SrCa3Sb4N4 in Cm was studied in PET-OMAD-S (machine-learned potential), where its ΔEf equals -0.62 eV/atom.
Ru2Rh4In5Ga in I4mm (+3% uniaxial deformation along [110]) was studied in r²SCAN, where its lowest zone-center optical phonon frequency (negative if imaginary) equals 65.69 cm^-1.